DFT results

## Hf3CN2 [P-3m1]
PW91 results
remark: doubtful: it includes the strain energy of another functional's geometry
E_f: -1.69 eV atom⁻¹

## GeSiN2O [Cm, monoclinic], +2.4% axial strain along [001] at fixed cross-section
PET-OMAD-S (machine-learned potential) results
total energy per atom referenced to zero strain: 6.068 meV/atom
applied uniaxial stress (σ > 0 for tension): 6.376 GPa

## TaNbC2 [P4/mmm], +0.75% uniaxial strain along [110]
PET-OMat-S (machine-learned potential) results
lowest zone-center optical phonon frequency (negative if imaginary): 162.2 cm^-1

## Cd3Hg3SSe5 [P3m1]
Stillinger-Weber (force field) results
arithmetic mean of the Voigt and Reuss shear moduli: 25.62 GPa
E_Hill: 66.40 GPa
C11: 90.24 GPa
C12: 37.45 GPa
C13: 34.29 GPa
C33: 94.90 GPa

## Fe2CoPd [P4/mmm, tetragonal], biaxial ε_∥ = -4.5%, (001) plane
vdW-DF-cx results
magnetic moment per atom: 1.81 μ_B/atom

## InGaSe2 [P4/ncc]
PBEsol results
remark: doubtful
near-Fermi-level density of states (DOS, window half-width ≈ 0.4 eV): 0.112 states/eV per atom

## ZrWN [P3m1, trigonal]
PBE results
theoretical VBM–CBM gap: 0.00 eV

## Pt4GeSi [P-6m2, hexagonal]
PBEsol results
volume: 14.9 Å^3/atom